Simulation summary

formula; space group; method; result
CY3; R-3m; rMS-RPBEl; "density of states within about 0.2 eV of the Fermi level 1.148 states/eV per atom; mean Fermi velocity 1.758 10⁵ m/s"
Mo2W2ReS9Te; Cm; rVV10; volume 19.5 Å³ per atom